Calculated properties

Crystal	Symmetry	Method	Result
LiNaH₄O₂Cl₂	Cmcm, #63	SevenNet-0 (machine-learned potential)	G_H 10.31 GPa; E_VRH 26.36 GPa; maximum zone-centre vibrational frequency of the computational cell 3389 cm^-1; ν_VRH 0.278; longitudinal sound velocity v_l (polycrystalline) 4.391 km s⁻¹; S-wave velocity of the polycrystalline material 2.433 km s⁻¹
KHg2	Imma	optB88-vdW	density of electronic states g(E) within roughly 0.4 eV on either side of the Fermi level 0.410 states/eV per atom